How well do first-principles methods describe CuSeO3 (Pbca)?

Formation energy. Calculations give -0.882 eV/atom with r2SCAN+U and -0.789 eV/atom with r²SCAN. Experiment gives -431.5 kJ/mol, or -0.8944 eV/atom (formation enthalpy, orthorhombic, 298 K).